Calculated properties

compound, system, theory, remark, result
Ti-doped antipolar orthorhombic Pbca ZrO₂ with 6.25% of the cation sites occupied by Ti, "film constrained in plane to the (111) net of the polar phase, biaxially strained by 0%, own lowest-energy orientation, alloy modeled by one Zr₃₀Ti₂O₆₄ SQS", r²SCAN+rVV10, not checked against measurements, total energy relative to the ferroelectric orthorhombic (Pca2_1) film -9.0 meV per formula unit
gas-phase dissociative ionization e⁻ + SiMe2F2 → SiMe2F + F⁺ + 2 e⁻, -, B2GP-PLYP-D3(BJ)//ωB97X-D3(BJ), not checked against measurements, reaction threshold energy from thermochemistry at 0 K 24.32 eV
Ti-alloyed polar Pca2₁ HfO₂ with Ti on 6.25% of cation sites, "(111)-oriented film at +2% biaxial strain, single Hf₃₀Ti₂O₆₄ special quasirandom structure", r²SCAN+rVV10, -, ECN of Ti 5.5; average bond length of Ti 1.990 Å; ECN of Hf 6.6; average bond length of Hf 2.135 Å; ECN of O 3.3; average bond length of O 2.124 Å
hydroxylated (101) face of α-cristobalite (SiO₂) bearing 4.9 Q³ silanols per nm², "etch step (*O)Si(CH3)3 + HCl(g) → *OH + SiCl(CH3)3(g) (HCl breaking the last Si-O back bond), 1.63 nm² supercell", rev-vdW-DF2//r²SCAN+rVV10, not checked against measurements, reactant adsorption energy (negative if bound) -0.23 eV; ΔE (separated reactants → separated products) 0.22 eV; E(adsorbed products) − E(separated reactants) -0.26 eV; energy required to desorb the volatile reaction product 0.48 eV